Calculated properties

- CaLa2CoBi (P4/mmm), neutral Bi interstitial, 30-atom cell: GGA-PBEsol DOS within ~0.4 eV of E_F 0.628 states/eV per atom
- zinc ruthenium osmium fluoride Zn3Ru2OsF18 (P3): GGA-PBEsol formation energy -1.84 eV atom⁻¹